tetragonal Ir4Sr2SbAs3 (space group P-4m2, tetragonal) / r²SCAN / plasma frequency 3.63 eV / rms Fermi velocity ⟨v_F²⟩^(1/2) 4.87 ×10⁵ m/s / ρ0λ product 18.9 ×10⁻¹⁶ Ω m² / plasma frequency along the direction where it is lowest 2.10 eV / highest plasma frequency ωp in any direction 4.20 eV / ρλ along the most favorable axis 14.3 ×10⁻¹⁶ Ω m²